Simulation summary

crystal, symmetry, system, theory, remark, result
C penetration into C49-TiSi2 through its Si-terminated (021) surface, -, "axes a < c < b, 1.2 C atoms/nm², from its most stable site up to 2.37 Å deep to that 2.37 to 4.73 Å deep", RPBE on rescaled rev-vdW-DF2 geometries, "not checked against measurements; the real surface would probably be partly covered by its own adatoms; a lower route may have been missed; not the effective barrier, as the route passes a lower minimum that would trap the atom", energy of the saddle point relative to the starting site (without zero-point energy) 2.62 eV
"β-Mo2N, clean (001) surface", -, "ordered monolayer of the thiol C6H6S (R-SH → RS* + ½ H2, R = phenyl), 3.69 molecules per nm², 2 per cell", rev-vdW-DF2, "this kind of calculation missed its lab check; r2SCAN+rVV10's magnetism here may be an artefact; such changes were mostly too negative; a ring has leant over, and binds through its carbons", change in work function on coating -0.92 eV
a-In-Zn-O (cation ratio In:Zn = 1:3), -, "O atom (bonded to 1 In and 2 Zn; 3.20 Å from the defect) at an O vacancy (charge 0; the missing O was bonded to 1 In and 3 Zn; nearest metals Zn at 1.8 Å, Zn at 1.9 Å, In at 2.2 Å, Zn at 2.8 Å and Zn at 3.4 Å)", HSE06 on r2SCAN geometries, such values missed their lab check; a learned potential made the glass, quadrupole coupling C_Q of ¹⁷O 4.62 MHz
NO adlayer on the Al/Cu-terminated (101) surface of θ-CuAl2, -, 1.41 nm² cell, RPBE//rev-vdW-DF2, not checked against measurements; at best metastable in rev-vdW-DF2, mean adsorption energy per adsorbate (negative if bound) (0.7 per nm²) -2.15 eV
a-In-Ga-O (cation ratio In:Ga = 2:1), -, "O atom (bonded to 3 In; 2.95 Å from the defect) at an O vacancy (charge +2; the missing O was bonded to 2 In and 1 Ga; nearest metals Ga at 2.1 Å, In at 2.3 Å, In at 2.4 Å, In at 3.4 Å and In at 3.6 Å)", DFT (r2SCAN), such values missed their lab check; a learned potential made the glass, quadrupole coupling C_Q of ¹⁷O 5.97 MHz; field-gradient asymmetry η 0.41
bixbyite In2O3, Ia-3, "Na on In's site, C2-symmetric In site, charge -2, no free-carrier scattering", HSE06 (partly with r2SCAN force constants) + T-matrix and Boltzmann transport, the same calculation in r2SCAN missed its lab check on dopants that give free carriers; the defect's scattering is probably a little low; the change in the bonds probably reaches beyond the atoms calculated, threshold defect concentration (lowering the lattice thermal conductivity at 300 K by 10%) 1.3e+20 cm⁻³
rutile TiO2, -, "Ti-site Ta (Ta_Ti), charge 0, spin 1/2, about C2v symmetry, nucleus: Ti with 6 O at 1.92 to 2.00 Å, 3.56 Å from the atom with the most spin, mean of 2 alike", PBEsol on HSE06 geometries, "hardly checked against measurements for such a metal; the defect's images may have set the spin's place; much of the isotropic part may be the PAW potential's error; the orbital term is left out, and may be large", isotropic ⁴⁷Ti hyperfine coupling a -0.89 MHz
otherwise hydrogen-covered GaN(0001) surface, -, "reaction Zn(C2H5)2(g) + NH2* → NH(ZnC2H5)* + C2H6(g) (exchange with a surface group; the two bonds swap partners) at a surface Ga atom, H on three top atoms in four, a neighbouring Ga bears H, 1.05 nm² cell", ωB97M-V//r2SCAN+rVV10, not checked against measurements; a barrierless path may exist; a higher saddle may lie on the way; the saddle covers only a later part of the step; the surface rearranged as it relaxed, "activation barrier (from the start of the path) 1.80 eV; transition-state energy (relative to the separated reactants) -0.67 eV; overall barrier (largest rise from any state to a later one, desorption included) 1.80 eV"